Calculated properties

* Zr2PtZn16 [R3m, No. 160]: r²SCAN bulk modulus 118 GPa
* Pd4AuB [C2/c]: r²SCAN bulk modulus 171 GPa
* Ru2OF5 [P3121, No. 152]: r²SCAN bulk modulus 58 GPa
* LaMgZnGa2 [I-4m2, No. 119]: r²SCAN bulk modulus 68 GPa
* Au2SiS3 [Cmc21]: r²SCAN+rVV10 bulk modulus 28 GPa
* Sc3IrZn [Cmcm]: r²SCAN bulk modulus 94 GPa
* AgPdCrO4 [Imma, No. 74]: r²SCAN+U bulk modulus 164 GPa
* NbPt5 [Cmmm]: r²SCAN bulk modulus 262 GPa
* Sr2Rh4PtB4 [Fmmm, No. 69]: r²SCAN bulk modulus 167 GPa
* ScCuSi [Pnma, No. 62]: r²SCAN bulk modulus 121 GPa
* Sc8Ge3SiTe4 [R-3m, No. 166]: r²SCAN bulk modulus 72 GPa
* La4Ir2Sn3Ge2 [C2/m, No. 12]: r²SCAN bulk modulus 74 GPa